DFT results

Crystal	Space group	Case	Method	Remark	Result
PtCuAl(11-20) surface	P-3m1	4.2 Å thin film	rev-vdW-DF2	-	WF 4.87 eV
Sc10Ge4N3	I4/mmm	neutral Vac(Ge) center (12-fold site), 34-atom simulation cell	r2SCAN meta-GGA	-	mean density of states in a window of roughly ±0.4 eV centred on E_F 0.666 states/eV per atom
SnPt2SSe5	P3m1	neutral Se(Pt) center (next to 6 Se), 36-atom simulation cell	rev-vdW-DF2	-	computed energy gap between occupied and unoccupied states 0.090 eV
TiNiGe	P-62m	Zn(Ni) center, 11.1% Zn doping	TASK	doubtful: the average over energy may be far from the value at the Fermi level itself, and can even change the other way	mean density of states in a window of roughly ±0.4 eV centred on E_F 0.568 states/eV per atom